First-principles data

| compound | system | theory | remark | result |
|---|---|---|---|---|
| Al vacancy near the interface of a SiO2 layer on the polar faces of Al0.25Ga0.75N | depth 3.1 Å into Al0.25Ga0.75N from interface 1 (metal-face Al0.25Ga0.75N(0001)/SiO2 interface), bonded to 4 N | DFT (r2SCAN) | one site in one model; a metastable level in HSE06; a broken-symmetry spin state; the same calculation in HSE06 missed its lab check | Et − Ev (+1/0), Al0.25Ga0.75N 0.20 eV |
| N substituting for O near the interface of Al2O3 on Al0.25Ga0.75N(0001) | depth 1.7 Å in a-Al2O3 from interface 2 with the N face (000-1) of Al0.25Ga0.75N, site with 3 Al neighbours | hybrid DFT (HSE06) | one site in one model; the defect moves or rebonds away from this site; this method missed its lab check | Et − Ev (0/-1), Al0.25Ga0.75N 1.35 eV; energy from the 0/-1 defect transition level up to the Al0.25Ga0.75N CBM 2.37 eV; 0/-1 CTL referenced to the VBM of amorphous Al2O3 2.24 eV; E_CBM(a-Al2O3) − ε(0/-1) 3.20 eV |
| an N dangling bond (backed by two Si) with O in place of the N near the interface of Si3N4 on the polar faces of Al0.25Ga0.75N | 1.8 Å into the amorphous Si3N4 from interface 2, the N face, (000-1), of Al0.25Ga0.75N against Si3N4 | hybrid DFT (HSE06) | one site in one model; one charge is only metastable; a nearby site is lower; a lower state of another sort isn't counted; this method missed its lab check | Et − Ev (0/-1), Al0.25Ga0.75N 5.08 eV |